Calculated properties

At the DFT-PBEsol level, the (110) surface of ZrTa3Ga2 (space group Fmm2) (8.9 Å film) shows an E_vac − EF of 4.08 eV. According to HSE12s, the (10-10) facet of Al6Zn2Ni (space group P-62m, hexagonal) (11.9 Å thick film) has an E_vac − EF of 4.45 eV. At the hybrid DFT (HSE06) level, the (001) surface of Mg5Pd6Sn (space group P2/m) (19.9 Å film) shows an E_vac − EF of 4.12 eV. Experimentally, Ag (Fm-3m) has a work function of 4.26 eV (flagged relatively uncertain, photoemission). At the DFT-PBEsol level, the (311) facet of silver (Ag) (8.6 Å thick film) shows an E_vac − EF of 4.34 eV. At the DFT (r2SCAN) level, the (010) surface of Ca2Bi3 (space group C2/m) (9.0 Å film) shows an E_vac − EF of 2.17 eV. At the DFT (r2SCAN) level, the (100) facet of AlGaBAs3 (space group Imm2, orthorhombic) (5.6 Å thick film) (remark: doubtful) shows an E_vac − EF of 5.13 eV. At the hybrid DFT (HSE06) level, the (10-10) facet of CuFe3Sc2 (space group P63/mmc, hexagonal) (12.5 Å thick film) shows an E_vac − EF of 3.21 eV. According to DFT (r2SCAN), the (100) facet of CoNb2Si2 (space group C2/m, monoclinic) (8.4 Å thick film) has an E_vac − EF of 4.03 eV. At the r²SCAN+SOC level, the (010) surface of WPt5 (space group Cmmm) (5.9 Å film) shows an E_vac − EF of 5.12 eV. At the DFT (r2SCAN) level, the (100) facet of Sr4Sb2N (space group I4/mmm, tetragonal) (7.5 Å thick film) shows an E_vac − EF of 3.21 eV. At the DFT-PBEsol level, a Sc_Br^{0} center in a sheet of scandium oxybromide (ScOBr) (24-atom host supercell) (remark: doubtful) shows an E_vac − EF of 2.87 eV. According to DFT (r2SCAN), the (010) facet of FeUSi (space group Pnma, orthorhombic) (3.8 Å thick film) has an E_vac − EF of 4.29 eV. At the hybrid DFT (HSE06) level, the (100) facet of SnAu2Gd2 (space group P4/mbm, tetragonal) (3.9 Å thick film) shows an E_vac − EF of 3.65 eV. According to DFT (r2SCAN), a (010)-oriented film of Ni2PdP (thickness ≈ 8 Å, indices referred to the ordered cell, Pt substituted for the outermost Pd) has an E_vac − EF of 5.13 eV. At the hybrid DFT (HSE06) level, the (100) facet of PdV (space group Pnma, orthorhombic) (4.6 Å thick film) shows an E_vac − EF of 4.52 eV. According to hybrid DFT (HSE06), the (110) facet of Ag4NiSc5 (space group P4/mmm, tetragonal) (6.9 Å thick film) has an E_vac − EF of 3.42 eV.